Simulation summary

compound, system, theory, remark, bond distance R(Ru–H) [Å], minimum Ru–Ru bond length [Å], largest bond length d(Ru–Ru) [Å]
clean Ru(0001) surface, "surface Ru atom (bonded to H and 9 Ru; level with the adsorbate-free surface's top heavy atom; one of 4 alike) beside reacted H2S (split into S (on Ru) and 2 × H (on Ru)), surface coverage 0.99 nm⁻²", r²SCAN+rVV10, other products may be lower, 1.91, 2.58, 2.72